DFT results

Task: estimate the the Bethe-Salpeter equation for an X-ray absorption spectrum (on r²SCAN's bands) result for PF3 in I-43d (element: P).
Answer: BSE absorption cross-section at the first P K-edge peak 1.27 Mb